Calculated properties

Task: estimate the DFT (LDA) result for Cd6S2SeTe3 (Cm) (under biaxial strain of -1% in the (001) plane).
Answer: hole mass (harmonic mean over directions) 0.151 m_e, energy relative to the unstrained cell 1.333 meV/atom and mean in-plane stress, positive in tension -0.663 GPa